Calculated properties

Calculations on C<sub>4</sub>H<sub>4</sub>O<sub>5</sub>(2−) (solvent: water) (singlet, protonated at alcohol O; ligand, in any protonation state: L-malate) with ωB97M-V/SMD//B3LYP-D4 with no outer waters yield an IAO partial charge of the most negatively charged donor atom of -0.79 e and an IAO partial charge of the most positively charged hydrogen atom of 0.385 e. With ωB97M-V/SMD//B3LYP-D4 with no outer waters, we obtain for C<sub>4</sub>H<sub>4</sub>O<sub>6</sub>(2−) (solvent: water) (singlet, protonated at alcohol O ×2; ligand, in any protonation state: L-tartrate) an IAO partial charge of the most negatively charged donor atom of -0.76 e and an IAO partial charge of the most positively charged hydrogen atom of 0.388 e. Calculations on the aqueous species C<sub>2</sub>H<sub>8</sub>O<sub>7</sub>P<sub>2</sub> (singlet, closed by a hydrogen bond from an acidic OH to another of its oxygens, protonated at alcohol O and phosphoryl O ×4; ligand, in any protonation state: 1-hydroxyethane-1,1-diphosphonate) with ωB97M-V/SMD//B3LYP-D4 with no outer waters yield an IAO partial charge of the most negatively charged donor atom of -1.05 e and an IAO partial charge of the most positively charged hydrogen atom of 0.451 e. Calculations on aqueous C3H7NO2 (singlet, protonated at amine N; ligand, in any protonation state: β-alaninate) with ωB97M-V/SMD//B3LYP-D4 with no outer waters yield an IAO partial charge of the most negatively charged donor atom of -0.76 e and an IAO partial charge of the most positively charged hydrogen atom of 0.381 e. With ωB97M-V/SMD//B3LYP-D4 with no outer waters, we obtain for aqueous C4H4O4²⁻ (singlet; ligand, in any protonation state: succinate) an IAO partial charge of the most negatively charged donor atom of -0.80 e. With ωB97M-V/SMD//B3LYP-D4 with no outer waters, we obtain for aqueous NO3⁻ (singlet; ligand, in any protonation state: nitrate) an IAO partial charge of the most negatively charged donor atom of -0.60 e. With ωB97M-V/SMD//B3LYP-D4 with no outer waters, we obtain for the aqueous species CH<sub>4</sub>S (singlet; ligand, in any protonation state: methanethiolate) an IAO partial charge of the most negatively charged donor atom of -0.08 e and an IAO partial charge of the most positively charged hydrogen atom of 0.098 e. Calculations on aqueous C3H3O4⁻ (singlet, closed by a hydrogen bond from an acidic OH to another of its oxygens, protonated at carboxyl O; ligand, in any protonation state: malonate) with ωB97M-V/SMD//B3LYP-D4 with no outer waters yield an IAO partial charge of the most negatively charged donor atom of -0.72 e and an IAO partial charge of the most positively charged hydrogen atom of 0.385 e.